Calculated properties

Compound	Symmetry	Functional	Remark	Result
Mn2Co2NiGeSb	Pmn21	r²SCAN	-	maximum on-site magnetic moment 3.70 Bohr magnetons; net magnetization 1.11 T; magnitude of the spin polarisation of the Fermi-level density of states 38 %; energy of the lowest non-ferromagnetic order relative to the ferromagnetic state 15 meV per magnetic atom
rhombohedral KMo₆S₈ (potassium molybdenum sulfide)	#148	r²SCAN	the magnetic order is undecided	maximum on-site magnetic moment 0.12 Bohr magnetons; net magnetization 0.05 T; magnitude of the spin polarisation of the Fermi-level density of states 39 %